[r2SCAN] intermetallic Sr6IrRh (space group Amm2, orthorhombic), V_Sr^0 defect (site 3 of 4), 24-atom host supercell: DOS within ~0.4 eV of EF = 0.571 states/eV per atom
[HSEsol] SrSn2Se3 (strontium tin selenide) (space group P-3m1, trigonal), (10-10) facet, 14.8 Å thick film: calculated E_gap = 0.97 eV
[optPBE-vdW] BaHf4S8 (barium hafnium sulfide) (space group R-3m, rhombohedral), O_S defect (site 2 of 2), 1-in-16 replacement (remark: doubtful: it includes the strain energy of another functional's geometry): substitutional energy = -2.32 eV
[PBEsol] BiLa3NP (space group P2_1/m, monoclinic), (010) facet, 8.6 Å thick film: conduction band minimum below the vacuum level = 2.46 eV
[HSE06] Fe4MnSi7 (space group C2/m), far pair (remark: doubtful: it includes the strain energy of another functional's geometry): E(pair) − E(isolated defects) = 0.464 eV
[LDA] IrNiO4 (iridium nickel oxide) (space group I4_1md, tetragonal), (110) facet, 6.6 Å thick film: magnetization M = 0.00 μ_B/atom
[HSE06] tetragonal SrHfO3 (space group I4/mcm), C substituting for O (6-fold site), 1 in 18: calculated energy of the lowest unoccupied state relative to the highest occupied state = 1.818 eV, total magnetic moment per cell = 2 μ_B, maximum site-projected spin moment = 1.145 μ_B
[HSE06] MgCd6ZnSe8 (magnesium cadmium zinc selenide) (space group P-42m, tetragonal), Sb_Se defect (next to 3 Cd and 1 Mg), 1-in-16 replacement: calculated energy of the lowest unoccupied state relative to the highest occupied state = 0.000 eV
[optPBE-vdW] AgAlSeTe (space group I2_12_12_1, orthorhombic): incompressibility = 45 GPa
[HSE06] Al2In5P4Sb3 (space group Cm, monoclinic), Al_i^0 defect, 42-atom host supercell: calculated energy of the lowest unoccupied state relative to the highest occupied state = 0.000 eV
[WC] Ca4Ga2Al (space group R-3m), (0001) surface, 16.7 Å film: E_vac − EF = 1.39 eV
[HSE06] Cl6H3KNa2 (space group C2/m, monoclinic): KHCl2–NaHCl2 mixing energy (R-3m endmembers as reference) = 3.859 meV per atom
[LDA] CsCuCdSe2 (space group C2/m): calculated largest energy gap near the Fermi level = 1.460 eV, calculated energy of the lowest unoccupied state relative to the highest occupied state = 1.460 eV
[HISS+SOC] Cs2Li3Br5 (cesium lithium bromide) (space group C2/m, monoclinic), (010) facet, 8.7 Å thick film: calculated lowest direct band-gap energy E_dir = 5.741 eV
[r2SCAN] intermetallic CoPd2Ni2 (space group I4/mmm, tetragonal), V_Pd^0 defect, 25-atom supercell, referenced to the pure elements: energy of formation = 1.50 eV
[CAM-B3LYP] Br5Cs2NbS (space group I4mm, tetragonal), Bi_S defect, 1-in-4 replacement (remark: doubtful): calculated largest energy gap near the Fermi level = 4.027 eV, calculated energy of the lowest unoccupied state relative to the highest occupied state = 4.027 eV, total magnetic moment per cell = 1 μ_B, maximum site-projected spin moment = 0.763 μ_B
[HSE03+SOC] CsAuTe (cesium gold telluride) (space group Pmma, orthorhombic), (001) facet, 14.5 Å thick film (remark: doubtful: it includes the strain energy of another functional's geometry): surface energy = 0.07 J/m2
[PBEsol+DMFT] CuFeSb (copper iron antimonide) (space group R3m, rhombohedral), Co_Cu defect (8-fold site), 1-in-8 replacement: maximum long-time d-shell magnetic moment in the paramagnetic phase = 2.403 μ_B, largest instantaneous d-shell magnetic moment = 2.640 μ_B
[PBEsol] CoGeSc2Si (space group C2/m, monoclinic), (010) facet, 7.8 Å thick film: E_vac − EF = 4.14 eV
[vdW-DF2] NdCoSb2 (neodymium cobalt antimonide) (space group P4/nmm, tetragonal): DOS within ~0.2 eV of EF = 1.769 states/eV per atom, maximum site-projected spin moment = 3.113 μ_B
[r2SCAN+rVV10] NaHgPbSb (sodium mercury lead antimonide) (space group F-43m, cubic), Bi_Sb defect, 1-in-8 replacement: substitutional energy = -0.02 eV
[HSE12s] HfSTe (space group P3m1, trigonal), 2D form, N = 3 layers: conduction band minimum below the vacuum level = 4.63 eV
[WC] intermetallic Pt3Pd5 (space group R-3m, rhombohedral), Ni_Pd defect (site 3 of 3), 1-in-20 replacement (remark: doubtful: it includes the strain energy of another functional's geometry): substitutional energy = 0.13 eV
[OFR2] Ge3In8O4Si (space group C2, monoclinic) (remark: doubtful: it includes the strain energy of another functional's geometry): In2GeO–In2SiO mixing energy (I-42d endmembers as reference) = 0.273 meV per atom
[HSE06] F10HPPb2 (space group P-1, triclinic), Sb_Pb defect, 1-in-4 replacement: calculated largest energy gap near the Fermi level = 3.789 eV, calculated energy of the lowest unoccupied state relative to the highest occupied state = 2.397 eV, total magnetic moment per cell = 1 μ_B
[PBEsol+DMFT] rhombohedral perovskite LaNiO3, (11-20) facet, 5.4 Å thick film (remark: doubtful: the cells may differ in a second way, such as a distortion that only some of them made, so their differences needn't come from the stated change): maximum long-time d-shell magnetic moment in the paramagnetic phase = 0.983 μ_B
[PBEsol] La4OPdSSe (space group P-1, triclinic): formation energy per atom = -1.83 eV per atom
[r2SCAN] Co4PtNi2 (space group R3m), (11-20) surface, 6.4 Å film: E_vac − EF = 4.55 eV
[PBEsol] Li5ReN4 (lithium rhenium nitride) (space group Pmmn, orthorhombic), (010) facet, 10.0 Å thick film: conduction band minimum below the vacuum level = 1.61 eV
[r2SCAN+SOC] intermetallic Y3Cu (space group P4/mmm, tetragonal), (110) facet, 12.2 Å thick film: E_vac − EF = 2.91 eV
[HSE12] GaAl4P4As (space group Cm): calculated largest energy gap near the Fermi level = 2.404 eV, calculated energy of the lowest unoccupied state relative to the highest occupied state = 2.404 eV
[r2SCAN+SOC] intermetallic Ir4Rh5 (space group I4/mmm, tetragonal), (110) facet, 11.4 Å thick film: DOS within ~0.2 eV of EF = 1.149 states/eV per atom